formula	space group	case	functional	hole mass (harmonic mean over directions) [m_e]
Mg2SeI2	R-3m	ultrathin sheet, 2-layer-thick film	r2SCAN+rVV10	0.512